Simulation summary

Within HSE06, interstitial H in Mg3WO6 (space group R-3) is found to have a (+/0) defect level above the top of the valence band of 4.07 eV, a (+/0) defect level below the bottom of the conduction band of 0.74 eV, a (0/−) defect level above the top of the valence band of 4.30 eV and a (0/−) defect level below the bottom of the conduction band of 0.51 eV.
S on Zn's site in Hg2ZnS3 (space group Cmc21) was studied in HSE06 (remark: further charges may be stable), where its (3+/2+) defect level above the top of the valence band equals 0.32 eV, its (3+/2+) defect level below the bottom of the conduction band equals 0.94 eV, its (2+/+) defect level above the top of the valence band equals 0.35 eV, its (2+/+) defect level below the bottom of the conduction band equals 0.91 eV, its (+/0) defect level above the top of the valence band equals 0.84 eV and its (+/0) defect level below the bottom of the conduction band equals 0.42 eV.
A V_Ag center in SnAg2BaSe4 (space group I222, #23) was studied in r²SCAN+rVV10 with HSE06 band edges, where its (0/−) defect level above the top of the valence band equals 0.03 eV and its (0/−) defect level below the bottom of the conduction band equals 0.83 eV.
Within r²SCAN with HSE06 band edges, a Li_Ca center in orthorhombic calcium hydride is found to have a (+/−) defect level above the top of the valence band of 1.60 eV and a (+/−) defect level below the bottom of the conduction band of 2.46 eV.
A Sb_Ge center in clinoenstatite-type magnesium metagermanate was studied in r²SCAN with HSE06 band edges, where its (0/−) defect level above the top of the valence band equals 3.57 eV and its (0/−) defect level below the bottom of the conduction band equals 1.02 eV.
Sn vacancy in SnGeO4 (space group Cmmm) was studied in r²SCAN with HSE06 band edges, where its (+/0) defect level above the top of the valence band equals 1.23 eV, its (+/0) defect level below the bottom of the conduction band equals 1.74 eV, its (0/3−) defect level above the top of the valence band equals 1.98 eV, its (0/3−) defect level below the bottom of the conduction band equals 0.99 eV, its (3−/4−) defect level above the top of the valence band equals 2.33 eV and its (3−/4−) defect level below the bottom of the conduction band equals 0.64 eV.
Within PBE0, the (La_Hf–H_i) defect complex in baddeleyite-type hafnia (remark: the host may rearrange around La_Hf–H_i(+2)) is found to have a (2+/+) defect level above the top of the valence band of 0.63 eV.
A Li_Cd center in ordered CdTe0.25Se0.75 (space group R3m, #160) (3a site at (0, 0, 0.75)) was studied in HSE06, where its (0/−) defect level above the top of the valence band equals 0.09 eV and its (0/−) defect level below the bottom of the conduction band equals 0.83 eV.
Within DD-RSH-CAM, an Al_Mg center in Mg3CaSiN4 (space group I4_1/a, #88) (site (0.03, 0.09, 0.56), multiplicity 16, Wyckoff letter f) is found to have a (+/0) defect level above the top of the valence band of 4.05 eV, a (+/0) defect level below the bottom of the conduction band of 0.30 eV, a (0/−) defect level above the top of the valence band of 4.22 eV and a (0/−) defect level below the bottom of the conduction band of 0.13 eV.
A Se_Zn center in ordered Cd0.5Zn0.5Se (space group Pmn2_1, #31) was studied in r²SCAN+rVV10 with HSE06 band edges, where its (+/0) defect level above the top of the valence band equals 0.31 eV, its (+/0) defect level below the bottom of the conduction band equals 1.54 eV, its (0/2−) defect level above the top of the valence band equals 1.35 eV and its (0/2−) defect level below the bottom of the conduction band equals 0.49 eV.
Within DD-RSH-CAM, a Mg_Sc center in ScAsS3 (space group Pnma, #62) is found to have a (+/−) defect level above the top of the valence band of 0.70 eV and a (+/−) defect level below the bottom of the conduction band of 1.11 eV.
A Sb_Zn center in schafarzikite-type zinc antimonite was studied in DD-RSH-CAM, where its (3+/+) defect level above the top of the valence band equals 2.70 eV, its (3+/+) defect level below the bottom of the conduction band equals 1.65 eV, its (+/−) defect level above the top of the valence band equals 3.87 eV and its (+/−) defect level below the bottom of the conduction band equals 0.48 eV.
Within r²SCAN with HSE06 band edges, a Ti_Ta center in LiNbO3-type lithium tantalate is found to have a (3+/2+) defect level above the top of the valence band of 1.00 eV, a (3+/2+) defect level below the bottom of the conduction band of 4.38 eV, a (−/2−) defect level above the top of the valence band of 4.90 eV and a (−/2−) defect level below the bottom of the conduction band of 0.48 eV.
Within HSE06, an As_Si center in dibarium trisilicate (Ba2Si3O8) (space group P2_1, #4) (2a site at (0.15, 0.02, 0.39)) is found to have a (+/−) defect level above the top of the valence band of 3.67 eV and a (+/−) defect level below the bottom of the conduction band of 2.61 eV.
Within r2SCAN, Ag on Zn's site next to Si on Zn's site in wurtzite ZnO (space group P63mc) is found to have a (2+/+) defect level above the top of the valence band of -0.21 eV.
A V_S center in SnCdAg2SeS3 (space group Cm, #8) (4b (0.37, 0.26, 0.24)) was studied in r²SCAN+rVV10 with HSE06 band edges (remark: further charges may be stable), where its (2+/0) defect level above the top of the valence band equals 0.21 eV and its (2+/0) defect level below the bottom of the conduction band equals 0.91 eV.
Within HSE06, S on Cd's site in Cd4ZnS5 (space group R3m) (site 3a at 0 0 0.2) is found to have a (2+/+) defect level above the top of the valence band of 0.11 eV, a (2+/+) defect level below the bottom of the conduction band of 2.09 eV, a (+/0) defect level above the top of the valence band of 0.72 eV, a (+/0) defect level below the bottom of the conduction band of 1.47 eV, a (0/−) defect level above the top of the valence band of 1.82 eV and a (0/−) defect level below the bottom of the conduction band of 0.38 eV.
Be vacancy in BeGeN2 (space group I-42d) was studied in r²SCAN with HSE06 band edges, where its (3+/2+) defect level above the top of the valence band equals 0.15 eV, its (3+/2+) defect level below the bottom of the conduction band equals 4.31 eV, its (2+/+) defect level above the top of the valence band equals 0.44 eV, its (2+/+) defect level below the bottom of the conduction band equals 4.02 eV, its (+/0) defect level above the top of the valence band equals 1.01 eV and its (+/0) defect level below the bottom of the conduction band equals 3.45 eV.
Within PBE0, a Mg_Zr center in baddeleyite (zirconium dioxide) (remark: the host may rearrange around Mg_Zr(+2); the host may rearrange around Mg_Zr(+1)) is found to have a (2+/+) defect level above the top of the valence band of 0.61 eV.
N on O's site in Au2(SeO3)2(SeO4) (space group Cmc21) (site 8b at 0.17 0.28 0.54) was studied in HSE06 (remark: further charges may be stable), where its (+/0) defect level above the top of the valence band equals 1.72 eV and its (+/0) defect level below the bottom of the conduction band equals 0.95 eV.
A V_Cu center in CdCu2SiSe4 (space group Pmn2_1, #31) was studied in r²SCAN with HSE06 band edges, where its (0/−) defect level above the top of the valence band equals 0.07 eV and its (0/−) defect level below the bottom of the conduction band equals 1.50 eV.
Within HSE06, the (As_Ge–As_Ge) defect complex in germanium-I is found to have a (2+/+) defect level above the top of the valence band of 0.31 eV, a (2+/+) defect level below the bottom of the conduction band of 0.44 eV, a (+/0) defect level above the top of the valence band of 0.45 eV and a (+/0) defect level below the bottom of the conduction band of 0.30 eV.
Within HSE06, a Mn_V center in V3AlO9 (space group C2/c, #15) (Wyckoff 4e, x = 0, y = 0.49, z = 0.25) (remark: further charges may be stable) is found to have a (+/0) defect level above the top of the valence band of 0.77 eV, a (+/0) defect level below the bottom of the conduction band of 3.13 eV, a (0/−) defect level above the top of the valence band of 2.38 eV and a (0/−) defect level below the bottom of the conduction band of 1.52 eV.
Within r²SCAN with HSE06 band edges, an As_Al center in ordered Ga0.875Al0.125As (space group F-43m, #216) (remark: further charges may be stable) is found to have a (2+/+) defect level above the top of the valence band of 0.37 eV, a (2+/+) defect level below the bottom of the conduction band of 1.09 eV, a (+/0) defect level above the top of the valence band of 0.83 eV and a (+/0) defect level below the bottom of the conduction band of 0.63 eV.